[r2SCAN with the coupling to phonons] TiTaRu2 (space group R-3m): Sommerfeld coefficient γ in r2SCAN = 12.61 mJ/(mol K²)
[r²SCAN] hexagonal PtY2C (space group P63/mmc, No. 194): energy of formation = -0.7 eV/atom
[GGA-PBEsol] tetragonal Ta3Se2 (space group I4/mmm, No. 139): resistivity at 300 K of a square wire 8 nm wide = 29.4 μΩ cm
[r2SCAN+rVV10] orthorhombic Li7NBr4 (space group Imm2, No. 44): volume = 18 Å³/atom
[PET-OMat] rhombohedral Ti4CO2N (space group R-3m, No. 166): rise of pressure for each kelvin at fixed volume and 300 K by a learned potential = 5.11 MPa/K
[r²SCAN] tetragonal YP2O6F (space group I-42d, No. 122): net moment = 0.0 μB/atom
[r2SCAN+rVV10] cubic potassium hexachlorotellurate(IV) (space group Fm-3m, No. 225): energy of formation = -1.5 eV/atom
[linear response in PBEsol] orthorhombic In5Y2Ge (space group Pmmm, No. 47): electron-phonon coupling λ = 0.38
[PBEsol, for the best-conducting or the mean polarisation] monoclinic NiFeP2 (space group P21/m, No. 11), wavelength: 633, thickness: 10 (remark: above a zero of ε1 at 1.05 eV that is too damped to count): energy of the lowest plasmon for the best-conducting or the mean polarisation = 22.20 eV
[r²SCAN] CaY3ScSi3 (space group P-6c2): energy of formation = -0.7 eV/atom
[r2SCAN+rVV10] orthorhombic SnICl (space group Pnma, No. 62): static permittivity = 39
[r²SCAN] triclinic ordered K0.5Na0.5SbS2 (space group P1, No. 1): energy of formation = -0.8 eV/atom
[r²SCAN] hexagonal SnAg3 (space group P63/mmc, No. 194): bulk modulus = 89 GPa
[r2SCAN+rVV10] monoclinic titanium azide trichloride (space group Cm, No. 8): lowest optical vibration = 57 cm⁻¹, highest vibration at Γ, with the longitudinal shift = 2223 cm⁻¹, total width of the hyperbolic ranges = 325 cm⁻¹, lowest polar vibration = 92 cm⁻¹
[r²SCAN] hexagonal BiTi (space group P63/mmc, No. 194): volume = 24 Å³/atom
[r2SCAN+rVV10] BaTiF6 (space group R-3m): density = 4.43 g/cm³, energy above competing phases = -99 meV/atom, cohesive energy = 5.57 eV/atom
[r2SCAN+rVV10] hexagonal GeNb3Te3 (space group P63/m, No. 176): highest plasma frequency of any direction = 2.19 eV, ratio of the highest to the lowest plasma frequency = 1.62
[r2SCAN with spin-orbit coupling] orthorhombic BiAgCa (space group Pnma, No. 62): inversion energy by r2SCAN (negative if inverted) = -0.45 eV
[r2SCAN+rVV10, an upper bound] orthorhombic TaSbO4 (space group Pna21, No. 33): depth of the polar well = 2.9 meV per atom, barrier to reversing the polarisation = 2.9 meV per atom
[r2SCAN+rVV10] monoclinic PNO4 (space group P21/c, No. 14): energy of formation = -1.3 eV/atom
[r²SCAN] cubic distrontium silicide (space group Fm-3m, No. 225): net moment = 0.0 μB/atom
[r²SCAN] tetragonal Ga3InZn (space group I4mm, No. 107): net moment = 0.0 μB/atom
[r2SCAN+rVV10] BaScHO2 (space group P4/mmm): net moment = 0.0 μB/atom
[r²SCAN] Fe3Al (space group Fm-3m): volume = 12 Å³/atom